Calculated properties

metathesis reaction PtCl2(CO)2 + Al(C2H5)3 → Pt(C2H5)Cl(CO)2 + Al(C2H5)2Cl in the gas phase by transition-state theory with Eckart tunneling on PW6B95-D3(BJ)//ωB97X-D3(BJ) (remark: not checked against measurements; overstated, as the saddle lies below the reactants) -> log10(k∞/cm³ molecule⁻¹ s⁻¹) at 100 °C -15.3, log10(k∞/cm³ molecule⁻¹ s⁻¹) at 200 °C -15.5, log10(k∞/cm³ molecule⁻¹ s⁻¹) at 300 °C -15.6, log10(k∞/cm³ molecule⁻¹ s⁻¹) at 400 °C -15.6
gas-phase protolysis Ru(acac)2(CO)2 + HI → Ru(acac)I(CO)2 + Hacac, Hacac: acetylacetone (enol), acac: acetylacetonate by transition-state theory with Eckart tunneling on PBE0-D3(BJ)//ωB97X-D3(BJ) (ωB97X-V for some structures) (remark: the same calculation in ωB97M-V missed its lab check on rates) -> log10(k∞/cm³ molecule⁻¹ s⁻¹) at 100 °C -20.2, log10(k∞/cm³ molecule⁻¹ s⁻¹) at 200 °C -18.8, log10(k∞/cm³ molecule⁻¹ s⁻¹) at 300 °C -17.9, log10(k∞/cm³ molecule⁻¹ s⁻¹) at 400 °C -17.2
metathesis reaction MoCl4 + GeH4 → MoHCl3 + GeH3Cl in the gas phase by transition-state theory with Eckart tunneling on CCSD(T)//ωB97X-D3(BJ) (remark: not checked against measurements; its basis overbinds saddles with such heavy atoms, so the barrier is probably too low) -> log10(k∞/cm³ molecule⁻¹ s⁻¹) at 100 °C -28.1, log10(k∞/cm³ molecule⁻¹ s⁻¹) at 200 °C -24.9, log10(k∞/cm³ molecule⁻¹ s⁻¹) at 300 °C -22.7, log10(k∞/cm³ molecule⁻¹ s⁻¹) at 400 °C -21.2
the gas-phase protolysis Al(C2H5)3 + PH3 → Al(C2H5)2(PH2) + C2H6 by transition-state theory with Eckart tunneling on CCSD(T)//ωB97X-D3(BJ) (remark: the same calculation in ωB97M-V missed its lab check on rates) -> log10(k∞/cm³ molecule⁻¹ s⁻¹) at 100 °C -24.7, log10(k∞/cm³ molecule⁻¹ s⁻¹) at 200 °C -22.4, log10(k∞/cm³ molecule⁻¹ s⁻¹) at 300 °C -20.9, log10(k∞/cm³ molecule⁻¹ s⁻¹) at 400 °C -19.7
gas-phase ligand exchange Ta((CH3)3CN)(N(CH3)2)3 + SiH(CH3)3 → TaH((CH3)3CN)(N(CH3)2)2 + Si(CH3)3(N(CH3)2) by transition-state theory with Eckart tunneling on ωB97M-V//ωB97X-D3(BJ) (remark: not checked against measurements) -> log10(k∞/cm³ molecule⁻¹ s⁻¹) at 100 °C -23.7, log10(k∞/cm³ molecule⁻¹ s⁻¹) at 200 °C -22.2, log10(k∞/cm³ molecule⁻¹ s⁻¹) at 300 °C -21.3, log10(k∞/cm³ molecule⁻¹ s⁻¹) at 400 °C -20.6
gas-phase abstraction Ir(EtCp)(CO)2 + Cl → Ir(cyclo[C(CH2CH2)CHCHCHCH])(CO)2 + HCl by transition-state theory with Eckart tunneling on r2SCAN-D4//ωB97X-D3(BJ) (remark: not checked against measurements; the pair may be trapped as a complex) -> log10(k∞/cm³ molecule⁻¹ s⁻¹) at 100 °C -9.4, log10(k∞/cm³ molecule⁻¹ s⁻¹) at 200 °C -9.4, log10(k∞/cm³ molecule⁻¹ s⁻¹) at 300 °C -9.4, log10(k∞/cm³ molecule⁻¹ s⁻¹) at 400 °C -9.4
WCl5 + HBr → WBrCl4 + HCl (gas-phase protonolysis) by transition-state theory with Eckart tunneling on PW6B95-D3(BJ)//ωB97X-D3(BJ) (remark: the same calculation in ωB97M-V missed its lab check on rates; strong spin-orbit coupling is left out) -> log10(k∞/cm³ molecule⁻¹ s⁻¹) at 100 °C -14.5, log10(k∞/cm³ molecule⁻¹ s⁻¹) at 200 °C -14.2, log10(k∞/cm³ molecule⁻¹ s⁻¹) at 300 °C -14.0, log10(k∞/cm³ molecule⁻¹ s⁻¹) at 400 °C -13.8
SnHCl3 + H2 → SnH2Cl2 + HCl (gas-phase protonolysis) by transition-state theory with Eckart tunneling on r2SCAN-D4//ωB97X-D3(BJ) (remark: the same calculation in ωB97M-V missed its lab check on rates) -> log10(k∞/cm³ molecule⁻¹ s⁻¹) at 100 °C -34.8, log10(k∞/cm³ molecule⁻¹ s⁻¹) at 200 °C -29.9, log10(k∞/cm³ molecule⁻¹ s⁻¹) at 300 °C -26.6, log10(k∞/cm³ molecule⁻¹ s⁻¹) at 400 °C -24.3
addition reaction Nb((CH3)3CN)(N(CH3)2)3 + BH3 → NbH(BH2NC(CH3)3)(N(CH3)2)3 in the gas phase by transition-state theory with Eckart tunneling on ωB97M-V//ωB97X-D3(BJ) (remark: not checked against measurements; in ωB97M-V at 300 °C it's limited by collisions, so only an upper bound; part of the path wasn't followed, so the barrier may be higher; a lower saddle may exist; overstated, as the saddle lies below the reactants; may be far slower at low pressure; the pair may be trapped as a complex) -> log10(k∞/cm³ molecule⁻¹ s⁻¹) at 100 °C -9.2, log10(k∞/cm³ molecule⁻¹ s⁻¹) at 200 °C -9.2, log10(k∞/cm³ molecule⁻¹ s⁻¹) at 300 °C -9.1, log10(k∞/cm³ molecule⁻¹ s⁻¹) at 400 °C -9.1
the gas-phase oxidative addition CoH(PF3)3 + H2 → CoH3(PF3)3 by transition-state theory with Eckart tunneling on PBE0-D3(BJ)//ωB97X-D3(BJ) (remark: the same calculation in ωB97M-V missed its lab check on rates; in ωB97M-V at 300 °C it's limited by collisions, so only an upper bound; overstated, as the saddle lies below the reactants; may be far slower at low pressure) -> log10(k∞/cm³ molecule⁻¹ s⁻¹) at 100 °C -8.8, log10(k∞/cm³ molecule⁻¹ s⁻¹) at 200 °C -8.8, log10(k∞/cm³ molecule⁻¹ s⁻¹) at 300 °C -8.7, log10(k∞/cm³ molecule⁻¹ s⁻¹) at 400 °C -8.7
the gas-phase abstraction SnCl2 + CH3 → SnCl + CH3Cl by transition-state theory with Eckart tunneling on PW6B95-D3(BJ)//ωB97X-D3(BJ) -> log10(k∞/cm³ molecule⁻¹ s⁻¹) at 100 °C -20.4, log10(k∞/cm³ molecule⁻¹ s⁻¹) at 200 °C -18.8, log10(k∞/cm³ molecule⁻¹ s⁻¹) at 300 °C -17.7, log10(k∞/cm³ molecule⁻¹ s⁻¹) at 400 °C -16.9
gas-phase protolysis RuCp2 + HBr → RuCpBr + CpH by transition-state theory with Eckart tunneling on PW6B95-D3(BJ)//ωB97X-D3(BJ) (remark: the same calculation in ωB97M-V missed its lab check on rates) -> log10(k∞/cm³ molecule⁻¹ s⁻¹) at 100 °C -30.9, log10(k∞/cm³ molecule⁻¹ s⁻¹) at 200 °C -26.8, log10(k∞/cm³ molecule⁻¹ s⁻¹) at 300 °C -24.3, log10(k∞/cm³ molecule⁻¹ s⁻¹) at 400 °C -22.5
formation of NiOCl2 and N2 from NiCl2 and N2O by gas-phase O-atom transfer by transition-state theory with Eckart tunneling on r2SCAN-D4//ωB97X-D3(BJ) (remark: the same calculation in ωB97M-V missed its lab check on rates; needs a change of spin, so may be far slower; a path in another spin may be far faster; a far lower saddle may exist) -> log10 of the rate constant in cm³ molecule⁻¹ s⁻¹ (100 °C, quintet path, high-pressure limit) -43.5, log10 of the rate constant in cm³ molecule⁻¹ s⁻¹ (200 °C, quintet path, high-pressure limit) -36.5, log10 of the rate constant in cm³ molecule⁻¹ s⁻¹ (300 °C, quintet path, high-pressure limit) -32.0, log10 of the rate constant in cm³ molecule⁻¹ s⁻¹ (400 °C, quintet path, high-pressure limit) -28.8
gas-phase abstraction Co(EtCp)2 + OH → Co(cyclo[C(CHCH3)CHCHCHCH])(EtCp) + H2O by transition-state theory with Eckart tunneling on PW6B95-D3(BJ)//ωB97X-D3(BJ) (remark: not checked against measurements; overstated, as the saddle lies below the reactants) -> log10(k∞/cm³ molecule⁻¹ s⁻¹) at 100 °C -9.4, log10(k∞/cm³ molecule⁻¹ s⁻¹) at 200 °C -9.7, log10(k∞/cm³ molecule⁻¹ s⁻¹) at 300 °C -10.2, log10(k∞/cm³ molecule⁻¹ s⁻¹) at 400 °C -10.5
the gas-phase protolysis ReF6 + HN(CH3)2 → Re(N(CH3)2)F5 + HF by transition-state theory with Eckart tunneling on ωB97M-V//ωB97X-D3(BJ) (remark: this method missed its lab check on rates; strong spin-orbit coupling is left out) -> log10(k∞/cm³ molecule⁻¹ s⁻¹) at 100 °C -19.9, log10(k∞/cm³ molecule⁻¹ s⁻¹) at 200 °C -18.9, log10(k∞/cm³ molecule⁻¹ s⁻¹) at 300 °C -18.2, log10(k∞/cm³ molecule⁻¹ s⁻¹) at 400 °C -17.7
abstraction reaction Ti(CH3)Cl3 + H → Ti(CH2)Cl3 + H2 in the gas phase by transition-state theory with Eckart tunneling on r2SCAN-D4//ωB97X-D3(BJ) (remark: not checked against measurements) -> log10(k∞/cm³ molecule⁻¹ s⁻¹) at 100 °C -10.6, log10(k∞/cm³ molecule⁻¹ s⁻¹) at 200 °C -10.6, log10(k∞/cm³ molecule⁻¹ s⁻¹) at 300 °C -10.5, log10(k∞/cm³ molecule⁻¹ s⁻¹) at 400 °C -10.4
formation of IrOCl3 and N2 from IrCl3 and N2O by gas-phase O-atom transfer by transition-state theory with Eckart tunneling on r2SCAN-D4//ωB97X-D3(BJ) (remark: the same calculation in ωB97M-V missed its lab check on rates; needs a change of spin, so may be far slower; strong spin-orbit coupling is left out; a far lower saddle may exist) -> log10 of the high-pressure-limit rate constant (cm³ molecule⁻¹ s⁻¹) for the triplet pathway at 100 °C -15.4, log10 of the high-pressure-limit rate constant (cm³ molecule⁻¹ s⁻¹) for the triplet pathway at 200 °C -14.9, log10 of the high-pressure-limit rate constant (cm³ molecule⁻¹ s⁻¹) for the triplet pathway at 300 °C -14.5, log10 of the high-pressure-limit rate constant (cm³ molecule⁻¹ s⁻¹) for the triplet pathway at 400 °C -14.2
the gas-phase ligand exchange GeCl4 + GeH4 → GeHCl3 + GeH3Cl by transition-state theory with Eckart tunneling on r2SCAN-D4//ωB97X-D3(BJ) (remark: not checked against measurements) -> log10(k∞/cm³ molecule⁻¹ s⁻¹) at 100 °C -36.6, log10(k∞/cm³ molecule⁻¹ s⁻¹) at 200 °C -31.6, log10(k∞/cm³ molecule⁻¹ s⁻¹) at 300 °C -28.3, log10(k∞/cm³ molecule⁻¹ s⁻¹) at 400 °C -25.9
protonolysis reaction ZrF4 + CH3CH(CH3)OH → Zr(CH3CH(CH3)O)F3 + HF in the gas phase by transition-state theory with Eckart tunneling on PBE0-D3(BJ)//ωB97X-D3(BJ) (remark: the same calculation in ωB97M-V missed its lab check on rates; overstated, as the saddle lies below the reactants) -> log10(k∞/cm³ molecule⁻¹ s⁻¹) at 100 °C -13.9, log10(k∞/cm³ molecule⁻¹ s⁻¹) at 200 °C -14.1, log10(k∞/cm³ molecule⁻¹ s⁻¹) at 300 °C -14.3, log10(k∞/cm³ molecule⁻¹ s⁻¹) at 400 °C -14.4
gas-phase protolysis MoH2Cp2 + CH3CH2OH → MoH(CH3CH2O)Cp2 + H2 by transition-state theory with Eckart tunneling on PW6B95-D3(BJ)//ωB97X-D3(BJ) (remark: the same calculation in ωB97M-V missed its lab check on rates) -> log10(k∞/cm³ molecule⁻¹ s⁻¹) at 100 °C -44.6, log10(k∞/cm³ molecule⁻¹ s⁻¹) at 200 °C -38.4, log10(k∞/cm³ molecule⁻¹ s⁻¹) at 300 °C -34.2, log10(k∞/cm³ molecule⁻¹ s⁻¹) at 400 °C -31.2
PtCl2(CO)2 + H2O2 → Pt(OOH)Cl(CO)2 + HCl (gas-phase protonolysis) by transition-state theory with Eckart tunneling on PBE0-D3(BJ)//ωB97X-D3(BJ) (remark: the same calculation in ωB97M-V missed its lab check on rates) -> log10(k∞/cm³ molecule⁻¹ s⁻¹) at 100 °C -24.7, log10(k∞/cm³ molecule⁻¹ s⁻¹) at 200 °C -22.6, log10(k∞/cm³ molecule⁻¹ s⁻¹) at 300 °C -21.2, log10(k∞/cm³ molecule⁻¹ s⁻¹) at 400 °C -20.2
SiH2I2 + CH3C(O)OH → SiHI2OC(CH3)(O) + H2 (gas-phase protonolysis) by transition-state theory with Eckart tunneling on r2SCAN-D4//ωB97X-D3(BJ) (remark: the same calculation in ωB97M-V missed its lab check on rates) -> log10(k∞/cm³ molecule⁻¹ s⁻¹) at 100 °C -22.4, log10(k∞/cm³ molecule⁻¹ s⁻¹) at 200 °C -21.0, log10(k∞/cm³ molecule⁻¹ s⁻¹) at 300 °C -20.0, log10(k∞/cm³ molecule⁻¹ s⁻¹) at 400 °C -19.3
gas-phase oxidative addition WCp2 + CH3OH → WH(CH3O)Cp2 by transition-state theory with Eckart tunneling on ωB97M-V//ωB97X-D3(BJ) (remark: this method missed its lab check on rates; needs a change of spin, so may be far slower; another path, which needs no crossing of spins, may set the rate; may be far slower at low pressure; strong spin-orbit coupling is left out) -> log10 k_HPL (singlet pathway, T = 100 °C, k in cm³/molecule/s) -18.7, log10 k_HPL (singlet pathway, T = 200 °C, k in cm³/molecule/s) -17.9, log10 k_HPL (singlet pathway, T = 300 °C, k in cm³/molecule/s) -17.3, log10 k_HPL (singlet pathway, T = 400 °C, k in cm³/molecule/s) -16.9
gas-phase reaction Hf(CH3O)(MeCp)2(CH3) + HOSiH2OSiH2OH → Hf(OSiH2OSiH2OH)(MeCp)2(CH3) + CH3OH, path: proton relay through the neighboring OH; second reactant: a molecular model of a pair of neighbouring silanols; surface modeled: silica by transition-state theory with Eckart tunneling on ωB97M-V//ωB97X-D3(BJ) (remark: not checked against measurements; the direct proton transfer may be lower; overstated, as the saddle lies below the reactants) -> log10(k∞/cm³ molecule⁻¹ s⁻¹) at 100 °C -18.4, log10(k∞/cm³ molecule⁻¹ s⁻¹) at 200 °C -18.5, log10(k∞/cm³ molecule⁻¹ s⁻¹) at 300 °C -18.5, log10(k∞/cm³ molecule⁻¹ s⁻¹) at 400 °C -18.5